Calculated properties

According to HSE06 hybrid DFT, the (11-20) face of Cs-Na-Bi compound CsNa5Bi2 (space group P3m1) (d_slab = 5.4 Å) has an E_vac − E_VBM of 2.63 eV.
At the DFT (PBEsol) level, the (100) face of nickel platinum fluoride Ni2PtF8 (space group C2/m) (d_slab = 9.2 Å) (remark: not the ground state) shows an E_vac − E_VBM of 6.86 eV.
According to HSE06 hybrid DFT, the (110) face of strontium calcium oxide Sr4CaO5 (space group I4/m) (d_slab = 5.6 Å) has an E_vac − E_VBM of 4.08 eV.
According to r2SCAN meta-GGA, the (010) surface of MgLa2ZrO6 (space group P21/c) (5.8 Å film) has an E_vac − E_VBM of 5.35 eV.
At the DFT (PBEsol) level, the (10-10) face of Cd6SSe5 (space group P31m) (d_slab = 12.8 Å) shows an E_vac − E_VBM of 5.81 eV.
According to optB88-vdW, the (110) surface of Pb2SSe (space group I41/amd) (10.6 Å film) has an E_vac − E_VBM of 4.52 eV.
According to r2SCAN meta-GGA, the (10-10) face of cesium potassium iodide Cs2KI3 (space group P-3m1) (d_slab = 13.6 Å) has an E_vac − E_VBM of 5.52 eV.
At the DFT (PBEsol) level, the (100) face of calcium silver tin sulfide CaAg2SnS4 (space group I-42m) (d_slab = 12.2 Å) shows an E_vac − E_VBM of 5.61 eV.
According to HSE06 hybrid DFT, the (100) face of Cd2S4SeZn3 (space group I-4m2) (d_slab = 3.9 Å) has an E_vac − E_VBM of 6.43 eV.
According to HISS, the (110) surface of CsPSSe2 (space group Immm) (17.0 Å film) has an E_vac − E_VBM of 5.84 eV.
At the DFT (PBEsol) level, the (010) face of rubidium palladium oxide Rb2PdO2 (space group Cmc21) (d_slab = 5.6 Å) shows an E_vac − E_VBM of 1.14 eV.
At the mBEEF level, the (010) face of HgSTe3Zn3 (space group Amm2) (d_slab = 21.2 Å) shows an E_vac − E_VBM of 5.61 eV.
According to rev-vdW-DF2, a free-standing 2D crystal of SSe5Zr3 (space group P31m) (2-layer slab) has an E_vac − E_VBM of 5.85 eV.
According to rev-vdW-DF2, a sheet of GeSSe (space group P21/c) (1 layer) has an E_vac − E_VBM of 6.03 eV.
According to HISS, a slab cut parallel to the (010) plane of actinium lanthanum sulfide AcLaS4 (with a thickness of about 8 Å, orientation given in the ordered crystal's own axes) has an E_vac − E_VBM of 5.25 eV.
According to r2SCAN meta-GGA, the (100) face of cesium tin selenide CsSnSe3 (space group P-1) (d_slab = 11.8 Å) has an E_vac − E_VBM of 5.30 eV.
According to SCAN+rVV10, a free-standing 2D crystal of HfPt2S3Se3 (space group Cm) (2-layer slab) (remark: doubtful) has an E_vac − E_VBM of 5.75 eV.
At the HSE06 hybrid DFT level, the (100) face of potassium silver vanadium oxide KAg2VO4 (space group I-42m) (d_slab = 11.6 Å) shows an E_vac − E_VBM of 6.15 eV.
According to HSE06 hybrid DFT, the (010) face of SrZnO2 (strontium zinc oxide) (space group Pna21) (d_slab = 10.8 Å) has an E_vac − E_VBM of 4.92 eV.
According to DFT (PBEsol), the (11-20) face of Al3As2InN2 (space group P3m1) (d_slab = 3.6 Å) has an E_vac − E_VBM of 5.57 eV.
At the GAM level, the (001) face of cesium zinc bromide CsZnBr3 (space group C2/m) (d_slab = 17.4 Å) shows an E_vac − E_VBM of 6.24 eV.
According to r2SCAN+rVV10, the (10-10) surface of CoAlF6 (space group R-3) (4.3 Å film) (remark: doubtful: the cells may differ in a second way, such as a distortion that only some of them made, so their differences needn't come from the stated change) has an E_vac − E_VBM of 9.41 eV.
According to HSE03, the (010) face of Al4GaP2Sb3 (space group Cm) (d_slab = 8.3 Å) has an E_vac − E_VBM of 5.38 eV.
According to DFT-LDA, the (110) face of Cl2HgO2Pb2 (space group C2/m) (d_slab = 7.3 Å) has an E_vac − E_VBM of 6.74 eV.
At the r2SCAN meta-GGA level, the (010) surface of Cd4HgS4Se (space group Cm) (6.2 Å film) shows an E_vac − E_VBM of 5.97 eV.
According to HLE17, a free-standing 2D crystal of SSb4Te5 (space group Cm) (2-layer slab) (remark: doubtful) has an E_vac − E_VBM of 5.75 eV.
At the DFT-LDA level, the (100) face of Mg2S2SeZn (space group Cmc21) (d_slab = 6.0 Å) shows an E_vac − E_VBM of 5.94 eV.
According to DFT (PBEsol), the (100) face of CsCuBr3 (cesium copper tribromide) (space group I4/mmm) (d_slab = 11.0 Å) has an E_vac − E_VBM of 5.86 eV.
According to r2SCAN meta-GGA, a free-standing 2D crystal of HfO6SiSn2 (space group R3) (3-layer slab) (remark: doubtful) has an E_vac − E_VBM of 4.78 eV.
According to DFT (PBEsol), the (11-20) face of Al2As5BIn2 (space group R3m) (d_slab = 8.0 Å) has an E_vac − E_VBM of 5.04 eV.
According to r2SCAN+D3(BJ)-ATM, the (100) surface of Ag3AsS4 (space group I-42m) (14.1 Å film) has an E_vac − E_VBM of 6.10 eV.
According to DFT (PBEsol), the (11-20) face of potassium magnesium cadmium arsenide KMg2Cd2As3 (space group R-3m) (d_slab = 4.4 Å) has an E_vac − E_VBM of 4.33 eV.